crystal & space group & functional & valence-band separation Ev1 − Ev2 [eV] \\
\hline
Ca3Ir(CN)3 & P63/m, hexagonal & r²SCAN & 0.00 \\
Ba3Sc2Bi4 & C2/m, monoclinic & r²SCAN+rVV10 & 0.02 \\